Computed values

| formula | symmetry | functional | remark | result |
|---|---|---|---|---|
| In2GeTe4 | P-3 | r2SCAN+rVV10 | - | volume 33 Å³ per atom |
| LiScO2 | Pnma | HSE06 hybrid DFT | - | computed band gap E_g 5.9 eV |
| Sr3AuPO2 | P3m1 | r2SCAN meta-GGA | the magnetic order is undecided | highest magnetic moment on any atom 0.08 μB; μ_0M_s 0.01 T; Fermi-level spin polarization magnitude 5 % |
| FeRu3Al2 | P4/mmm | r2SCAN meta-GGA | - | highest magnetic moment on any atom 3.03 μB; μ_0M_s 0.00 T; Fermi-level spin polarization magnitude 0.00 %; lowest energy among non-FM spin configurations, referenced to FM -86 meV per magnetic atom |
| Li2BeTc4N8 | R-3m | r2SCANh | - | computed smallest direct band-gap energy E_g,dir 1.79 eV; calculated density 6.33 g/cm³; decomposition energy (negative if stable) 61 meV per atom |
| Cu2CoScO5 | Pna21 | r2SCAN+U | - | formation energy -1.7 eV/atom |
| La3Mn2Os3O14 | C2 | r2SCAN+U | - | calculated density 7.73 g/cm³; decomposition energy (negative if stable) 13 meV per atom |
| CrNi2Ga2 | P4/nmm | r2SCAN meta-GGA | - | highest magnetic moment on any atom 2.73 μB; μ_0M_s 0.09 T; Fermi-level spin polarization magnitude 11 % |
| Cu3Si2Bi3 | Pm | r2SCAN+rVV10 | - | volume 21 Å³ per atom |
| TiTe | Pnma | r2SCAN+rVV10 | - | calculated density 6.64 g/cm³; decomposition energy (negative if stable) 30 meV per atom; cohesive energy of the solid 4.51 eV/atom; density of states at the Fermi energy 0.53 per eV per atom |
| TiNb4Te2S6(0001) slab | P63/mmc | r2SCAN meta-GGA | - | vacuum work function 3.9 eV |
| Au3IrOF4 | P21 | r2SCAN meta-GGA | - | highest magnetic moment on any atom 0.43 μB; μ_0M_s 0.00 T; Fermi-level spin polarization magnitude 0.00 %; lowest energy among non-FM spin configurations, referenced to FM -44.6 meV per magnetic atom |
| Gd2Hf2O7 | Fd-3m | HSE06 hybrid DFT | - | computed band gap E_g 5.0 eV |
| Ni9Ge | P4/mmm | DFT (PBEsol) | - | rigidity modulus 80 GPa; tensile modulus 213 GPa |
| Ba3Sr5Si16 | Pm | r2SCAN meta-GGA | - | volume 27 Å³ per atom |
| GdIrO3 | I4/mmm | r2SCAN meta-GGA | - | net spin moment 0.0 Bohr magnetons per atom |